Calculated properties

Q: What does transition-state theory on r2SCAN+rVV10 give for a single Zn adatom on bare NiSi(010), in the setting Pnma, whose b is the shortest axis (remark: this method missed its lab check on barriers; probably depends on the cell's size; the thin slab distorts; the surface is metastable, as it has a lower form)?
A: The single-path hopping rate in the most favorable direction at 25 °C is 1.2e+07 s⁻¹, the single-path hopping rate in the most favorable direction at 100 °C is 1.4e+08 s⁻¹, the single-path hopping rate in the most favorable direction at 250 °C is 2.3e+09 s⁻¹ and the single-path hopping rate in the most favorable direction at 400 °C is 1.1e+10 s⁻¹.

Q: What does r2SCAN on r2SCAN+rVV10 geometries give for a C atom (bonded to 3 H and C; one of 4 alike) of intact adsorbed Hf(NEtMe)4 on bare W(110) surface (surface concentration Γ = 0.67 nm⁻²)?
A: The Q_Bader of C (ground state) is 0.00 e and the range (max − min) of C 1s shifts over like atoms in the initial-state approximation is 0.30 eV.

Q: What does r²SCAN give for the Σ5 (210)[001] symmetric tilt grain boundary in CsCl-type NiAl (88-site bicrystal supercell, smallest width 5.7 Å, 14 Å between boundaries, stretched along the boundary normal at 0 K with lateral dimensions fixed, 450 eV energy cutoff)?
A: The average transverse stress at the maximum normal stress, tensile positive is 11.3 GPa and the shear component of the traction on the boundary plane at the maximum normal stress is 0.0 GPa.

Q: What does r²SCAN give for a Ga atom (neighbours O at 1.87, 1.87 and 1.95 Å; H at 1.57 Å; nearest metal Ga at 3.01 Å; 1.57 Å from the defect) at an O vacancy holding two H (charge +2; as one H on metal and a hydroxyl; the missing O was bonded to 2 Ga and 1 Zn; nearest metals Ga at 1.8 Å, Ga at 2.1 Å, Zn at 2.5 Å, Ga at 2.9 Å and Ga at 3.1 Å) in amorphous Ga-Zn oxide (Ga:Zn = 5:1) (remark: not checked against measurements; a learned potential made the glass; without the cell's charged background, about 0.2 eV higher per unit of positive charge; with the core hole its sign may differ)?
A: The initial-state Ga 1s binding energy relative to the average for gallium in the defect-free film is 0.65 eV and the initial-state ΔBE(Ga 1s) vs. the same atom without the defect is 0.26 eV.

Q: What does RPBE ΔSCF on r2SCAN+rVV10 geometries give for a Cl atom (bonded to Ti of the surface) of reacted PCl3 (split into Cl2P (on Ti) and Cl (on Ti)) on pristine TiN(100) (surface concentration Γ = 0.86 nm⁻²) (remark: not checked against measurements; other products may be lower)?
A: The Cl 2p3/2 binding energy shift relative to Cl bonded to P in gas-phase PCl3 (work function of the adsorbate-free surface added) is -5.67 eV.

Q: What does DD-r2SCAN give for C on O's site next to interstitial H in α-Al2O3 in R-3c (net spin 1 μB at charge 0 and 0 μB at charge -1) (remark: such barriers missed their lab check, and real ones can be far lower)?
A: The Marcus electron-capture barrier, q = 0 is 2.03 eV and the Eb (Marcus), hole capture, q = -1 is 1.46 eV.

Task: estimate the LAK on r2SCAN geometries result for an In atom (bonded to 5 O at 2.05 to 2.58 Å) in amorphous In-Zn oxide (In:Zn = 1:1) (defect-free, quenched sample 7) (remark: such values missed their lab check, which had only other elements; a learned potential made the glass).
Answer: quadrupole coupling constant C_Q of ¹¹⁵In -156 MHz

Q: What does LAK on r2SCAN geometries give for an O atom (bonded to 2 Ga and 1 Zn; 2.58 Å from the defect) at an O vacancy (charge +2; the missing O was bonded to 1 In, 1 Ga and 2 Zn; nearest metals Zn at 2.2 Å, Zn at 2.4 Å, Ga at 2.5 Å, In at 2.6 Å and Ga at 3.5 Å) in amorphous InGaZnO4 (remark: such values missed their lab check; a learned potential made the glass)?
A: The ¹⁷O QCC (C_Q) is 3.64 MHz.

Q: What does harmonic transition-state theory on r2SCAN+rVV10//rev-vdW-DF2 give for the reaction IrCl(CO)3* → Ir(CO)3* + Cl* on Si-terminated IrSi(011) (axes b < a < c) precovered with 3.8 N(CH3)2 per nm² (surface cell area 1.57 nm²) (remark: the same calculation in rev-vdW-DF2 missed its lab check on clean surfaces' barriers; it may split as it lands; may be too fast, as any rise to the separated fragments isn't counted)?
A: The log10 of the forward rate constant in s⁻¹ at 200 °C is 11.8, the log10 of the forward rate constant in s⁻¹ at 300 °C is 11.9 and the log10 of the forward rate constant in s⁻¹ at 400 °C is 11.9.

Task: estimate the r2SCAN+rVV10 result for a C atom (in C6H17N2OZr; bonded to 3 H and N; one of 2 alike) of the adsorbed product of the step O-Zr(NEtMe)3* + H2O → O-Zr(NEtMe)2(OH)* + HNEtMe (earlier: Zr(NEtMe)4 binds at O-H and loses NEtMe as HNEtMe) on hydroxylated hexagonal La2O3(0001) surface at a coverage of 10.0 OH nm⁻² (surface concentration Γ = 0.83 nm⁻²) (remark: one of several forms of this termination; the surface is metastable, as it has a lower form; the product may have lower forms).
Answer: min. C-H bond distance 1.09 Å, longest C–H bond 1.10 Å, d_C-N 1.45 Å and vertical distance above the highest heavy atom of the adsorbate-free surface 4.3 Å

Task: estimate the ωB97M-V/SMD//B3LYP-D4 result for the aqueous cleavage of the Si-N bond of the silicon-rich nitride cluster model Si(SiH3)3-NHSiH3 by HF (associative pathway, 3 additional explicit waters, etchant concentration 1 mol/L) (remark: this method missed its lab check).
Answer: electronic energy of the reactant complex relative to the isolated reactants -26.2 kJ/mol, electronic energy ΔE of the first TS (formation of the silicon-fluorine bond) with the isolated reactants as zero -7.5 kJ/mol, electronic energy of the intermediate (IM, adduct) relative to the separated-reactant asymptote -62.9 kJ/mol and electronic energy change from the isolated reactants to the product complex -64.0 kJ/mol

Q: What does r2SCAN-D4/SMD//B3LYP-D4 with no outer waters and a literature proton hydration energy give for the electrode reaction [TiCl3(H2O)3]⁺ + e⁻ = [TiCl3(H2O)3] in aqueous solution (remark: the same calculation in ωB97M-V/SMD missed its lab check; the method's mean absolute error on like measurements is 0.26 V)?
A: The standard reduction potential on the SHE scale is 0.31 V.

Q: What does rev-vdW-DF2 give for the band of the umbrella of CH3 bonded to C (mixed with the antisymmetric deformation of CH3 bonded to C; the higher in wavenumber of 2 such; one mode per cell) at the reacting site before the step Et* → CH2=CH2* + H* (earlier: Et is adsorbed alone) on bare Mo(110) (1.1 nm² cell) (remark: such values missed their lab check in r2SCAN+rVV10)?
A: The harmonic vibrational frequency is 1528 1/cm.

Q: What does r²SCAN give for silicon dioxide in P4_12_12 (α-cristobalite, uniaxial tension along [100], other stresses relaxed)?
A: The lateral strain normal to both the tensile axis and [010] at 1% elongation is 0.2 %, the lateral strain normal to both the tensile axis and [010] at 2.5% elongation is 0.5 %, the lateral strain normal to both the tensile axis and [010] at 5% elongation is 1.0 %, the lateral strain normal to both the tensile axis and [010] at 6.2% elongation is 1.2 %, the lateral strain normal to both the tensile axis and [010] at 6.9% elongation is 1.4 % and the lateral strain normal to both the tensile axis and [010] at 7.5% elongation is 1.5 %.

Q: What does r2SCAN+rVV10 give for the etch step Cl2(g) → Cl (on a further Ge) + Cl (on a further Si), with the surface's Ge-Si parted (the first reaction of Cl2 near the Si-Ge dimer bond of (*GeH)(*Si)2SiH) on Si0.5Ge0.5(100)-(2×1), with one H on each dimer atom (at a site with one Si that starts bonded to H at 1.49, Si at 2.35, Si at 2.36 and Ge at 2.46 Å, 1.22 nm² cell) (remark: its k-points omit Γ, so the gap may be too wide; one random arrangement of the alloy)?
A: The slab HOMO energy vs. vacuum before the reaction step is -5.06 eV and the lowest unoccupied level of the slab relative to the vacuum level before reaction is -3.38 eV.

Q: What does PBEsol ΔSCF on r2SCAN+rVV10 geometries give for a Ru atom (bonded to 10 C) of intact adsorbed Ru(EtCp)2 on am-HfO2 with a surface F concentration of 6.7 at./nm² (surface concentration Γ = 0.84 nm⁻²) (remark: not checked against measurements; one small patch, and a learned potential made the glass; the surface is metastable, as it has a lower form; less sure for a transition metal in a compound)?
A: The core-level Ru 3d5/2 binding-energy shift (relative to Ru bonded to 10 C in gaseous Ru(EtCp)2) is 0.14 eV.